Calculated properties

r²SCAN0 gives F₄ScTl [Cmcm] a calculated electronic band gap of 6.53 eV.

PBE predicts that K₂ZrF₆ (potassium zirconium fluoride) [C2/c] has a calculated electronic band gap of 5.75 eV.